Calculated properties

Formula; Space group; Case; Functional; Remark; Result
zircon-type hafnium silicate; -; interstitial Na atom, in the energetically most favorable arrangement on its migration route; r2SCAN; not checked against measurements; "lowest eigenvalue of the elastic dipole tensor in charge state +1, with the Fermi level at the VBM (positive for lattice expansion) 3.5 eV; intermediate principal component of the defect elastic dipole in charge state +1, Fermi energy at the valence-band maximum, positive for a defect that expands the host 10.6 eV; maximum principal elastic dipole, charge +1, E_F − E_VBM = 0 (positive for expansion) 17.3 eV"
wurtzite AlN; P63mc; As on N's site, in its lowest form at each charge; r2SCAN; not checked against measurements; "lowest eigenvalue of the elastic dipole tensor in charge state +1, with the Fermi level at the VBM (positive for lattice expansion) 20.9 eV; intermediate principal component of the defect elastic dipole in charge state +1, Fermi energy at the valence-band maximum, positive for a defect that expands the host 22.5 eV; maximum principal elastic dipole, charge +1, E_F − E_VBM = 0 (positive for expansion) 22.5 eV"
zinc-blende Si0.5Ge0.5; #216; P–vacancy complex (P(Ge)–Va(Si)), ordered alloy, lowest-energy configuration for each charge state; r2SCAN; "the spin is unsure; not checked against measurements"; "lowest eigenvalue of the elastic dipole tensor in charge state -1, with the Fermi level at the VBM (positive for lattice expansion) -12.9 eV; intermediate principal component of the defect elastic dipole in charge state -1, Fermi energy at the valence-band maximum, positive for a defect that expands the host -12.9 eV; maximum principal elastic dipole, charge -1, E_F − E_VBM = 0 (positive for expansion) -1.2 eV"
argutite (germanium dioxide); -; F–vacancy complex (F(O)–Va(O)), most stable configuration of each charge state; DD-r²SCAN; "the pair may not be bound; not checked against measurements"; "lowest eigenvalue of the elastic dipole tensor in charge state +3, with the Fermi level at the VBM (positive for lattice expansion) -8.5 eV; intermediate principal component of the defect elastic dipole in charge state +3, Fermi energy at the valence-band maximum, positive for a defect that expands the host 11.7 eV; maximum principal elastic dipole, charge +3, E_F − E_VBM = 0 (positive for expansion) 26.2 eV"
β-Si3N4; P63/m; Cr on Si's site, in its lowest form at each charge; r2SCAN; "the supercell may bias an open shell's anisotropy; not checked against measurements"; "lowest eigenvalue of the elastic dipole tensor in charge state -1, with the Fermi level at the VBM (positive for lattice expansion) 7.0 eV; intermediate principal component of the defect elastic dipole in charge state -1, Fermi energy at the valence-band maximum, positive for a defect that expands the host 10.7 eV; maximum principal elastic dipole, charge -1, E_F − E_VBM = 0 (positive for expansion) 18.9 eV"
α-alumina; #167; As incorporated on the Al sublattice, most stable configuration of each charge state; HSE06; not checked against measurements; "lowest eigenvalue of the elastic dipole tensor in charge state +2, with the Fermi level at the VBM (positive for lattice expansion) -1.6 eV; intermediate principal component of the defect elastic dipole in charge state +2, Fermi energy at the valence-band maximum, positive for a defect that expands the host -1.6 eV; maximum principal elastic dipole, charge +2, E_F − E_VBM = 0 (positive for expansion) 14.7 eV"
θ-CuAl2; I4/mcm; P on Cu's site; r2SCAN; not checked against measurements; "lowest principal value of the force dipole tensor (positive when it dilates the crystal) 0.7 eV; middle principal value of the elastic dipole tensor P_ij (positive = expands the crystal) 0.7 eV; maximum eigenvalue of the elastic dipole tensor P_ij (positive = expansive) 6.5 eV"
4H-silicon carbide; -; O–P complex (O(C)–P(C)), most stable configuration of each charge state; HSE06; not checked against measurements; "lowest eigenvalue of the elastic dipole tensor in charge state +1, with the Fermi level at the VBM (positive for lattice expansion) 6.3 eV; intermediate principal component of the defect elastic dipole in charge state +1, Fermi energy at the valence-band maximum, positive for a defect that expands the host 16.6 eV; maximum principal elastic dipole, charge +1, E_F − E_VBM = 0 (positive for expansion) 33.5 eV"
IGZO (InGaZnO4); #10; Si–O complex (Si(Ga)–O(i)), ordered cations, ground-state configuration in each charge state; HSEsol; "the pair may not be bound; the supercell may bias an open shell's anisotropy; not checked against measurements"; "lowest eigenvalue of the elastic dipole tensor in charge state +2, with the Fermi level at the VBM (positive for lattice expansion) -0.4 eV; intermediate principal component of the defect elastic dipole in charge state +2, Fermi energy at the valence-band maximum, positive for a defect that expands the host 6.0 eV; maximum principal elastic dipole, charge +2, E_F − E_VBM = 0 (positive for expansion) 22.0 eV"
diamond (carbon); -; Al–B complex (Al(C)–B(C)), most stable configuration of each charge state; DD-r²SCAN; -; "lowest eigenvalue of the elastic dipole tensor in charge state 0 (positive for lattice expansion) 19.1 eV; median of the three elastic dipole tensor eigenvalues for the defect with charge 0 (positive when the crystal tends to expand) 37.7 eV; maximum eigenvalue of the elastic dipole tensor P_ij for q = 0 (positive = expansive) 37.7 eV"
alpha-quartz SiO2; P3221; Cd on Si's site, in its lowest form at each charge; r2SCAN; not checked against measurements; "lowest eigenvalue of the elastic dipole tensor in charge state -2, with the Fermi level at the VBM (positive for lattice expansion) 1.0 eV; intermediate principal component of the defect elastic dipole in charge state -2, Fermi energy at the valence-band maximum, positive for a defect that expands the host 3.2 eV; maximum principal elastic dipole, charge -2, E_F − E_VBM = 0 (positive for expansion) 11.2 eV"
orthorhombic nickel monosilicide; #62; Ge–vacancy complex (Ge(Ni)–Va(Ni)), in the energetically most favorable arrangement on its migration route; r2SCAN; "a rival form or path lies close; not checked against measurements"; "lowest principal value of the force dipole tensor (positive when it dilates the crystal) 1.7 eV; middle principal value of the elastic dipole tensor P_ij (positive = expands the crystal) 3.2 eV; maximum eigenvalue of the elastic dipole tensor P_ij (positive = expansive) 7.5 eV"